[PBEsol+U] MnTiO3 in R3c: net moment = 0.00 μB per atom
[PBE+D2] FeCuC₂O₆ in R3̄, no. 148, ε_biax = -1.5% in the (0001) plane: net moment = 0.50 μB per atom